Calculated properties

cubic lithium zinc phosphide in F4̄3m, no. 216, (001) biaxial strain, ε = +1%
functional: PBE
volumetric mass density: 3.574 g/cm³
⟨dNN⟩: 2.498 angstrom
minimum first-shell distance around Zn: 2.498 angstrom
maximum distance from Zn to its first-shell neighbors: 2.498 angstrom

cubic Li-Sc compound LiSc in Pm3̄m, no. 221
functional: PBEsol
incompressibility: 38 GPa